DFT results

At the HSE06+BSE level, CaAl2SnO6 [R3] shows a refractive index at 589 nm with excitons of 2.029.